DFT results

crystal  system  functional  remark  result
Σ19 (32-50) twin boundary in WC-type TaN  -  r²SCAN + Landauer transport  this method missed its lab check on pure metals' clean boundaries; a lower structure may exist; sensitive to the cell, as the crystal has few channels  RA 979 fΩ m²; mean probability of electron backscattering at the interface 97.1 %; Landauer conductance per unit area 0.0009918 ×10¹⁵ S/m²
bcc Mo(110) / AlAu2-terminated P21/m AuAl(101) junction  listed bottom to top, common cell with 13:3 surface unit cells, peak strain 1.7%, successive crystals' close-packed directions rotated 6°  LAK + Landauer transport  the same calculation in r2SCAN missed its lab check on sharp joins of pure metals; an idealized interface; a layer is distorted or partly rebuilt; a lower structure may exist  RA 2.70 fΩ m²
Σ5 (670)/(9-20)[001] asymmetric tilt grain boundary in fcc Al  -  r²SCAN + Landauer transport  this method missed its lab check  RA 0.442 fΩ m²; mean electron reflectance with the (670) grain as the incident side 36.6 %; mean electron reflectance with the (9-20) grain as the incident side 40.1 %; Landauer conductance per unit area 0.8676 ×10¹⁵ S/m²
Si-rich antiphase boundary on (0 0 1) with displacement vector 1/3[0 0 1] in C11b WSi2  -  LAK + Landauer transport  the same calculation in r2SCAN missed its lab check on pure metals' clean boundaries; sensitive to the cell, as the crystal has few channels  RA 2.80 fΩ m²; mean probability of electron backscattering at the interface 26.2 %; Landauer conductance per unit area 0.09362 ×10¹⁵ S/m²
hcp-Ru(0001)/CsCl-type-OsAl(110) interface  bottom-up, matched 10:5 in-plane cells, ≤ 2.4% lattice strain, aligned close-packed directions  LAK + Landauer transport  the same calculation in r2SCAN missed its lab check on sharp joins of pure metals; an idealized interface  RA 1.08 fΩ m²; average electron reflection coefficient, incident from the bottom Ru 66.0 %; average reflection probability of electrons arriving from the overlying OsAl 57.5 %; Landauer conductance per unit area 0.5727 ×10¹⁵ S/m²
Al/TaN/Al sandwich with fcc (111) metal and a 7-plane, N-terminated B1 TaN(111) interlayer  bottom layer first, near-coincidence cell with 16, 13 and 16 surface unit cells, strain no more than 0.5%, twist angles between neighbouring crystals' close-packed directions θ1 = 14°, θ2 = 14°, parallel lead orientations (no twin)  r²SCAN + Landauer transport  this method missed its lab check on sharp joins of pure metals; an idealized interface; a form of nearly equal energy has another resistance; a layer is distorted or partly rebuilt  RA 11.0 fΩ m²; Landauer conductance per unit area 0.08561 ×10¹⁵ S/m²
W/TiN/W sandwich with bcc (110) leads and ~5 Å of melt-quenched TiN  energetically most favorable of 3 small supercell samples, bottom-to-top layer order, in-plane alignment with close-packed rows parallel  PBEsol with spin–orbit coupling + Landauer transport  the same calculation in r2SCAN missed its lab check on sharp joins of pure metals; a learned potential made the glass; the film has reacted with the leads  RA 3.45 fΩ m²; mean probability of electron backscattering at the interface 71.9 %; Landauer conductance per unit area 0.2085 ×10¹⁵ S/m²
the (22-43)[1-100] symmetric tilt grain boundary in hcp Hf  -  LAK + Landauer transport  the same calculation in r2SCAN missed its lab check  RA 2.93 fΩ m²; mean probability of electron backscattering at the interface 60.0 %; Landauer conductance per unit area 0.2046 ×10¹⁵ S/m²
Σ19 (116)[1-10] symmetric tilt grain boundary in fcc Rh  -  r²SCAN + Landauer transport  this method missed its lab check  RA 0.405 fΩ m²